Simulation summary

## CaNi3Zn8 (C2)
r²SCAN results
ΔH_f: -0.23 eV per atom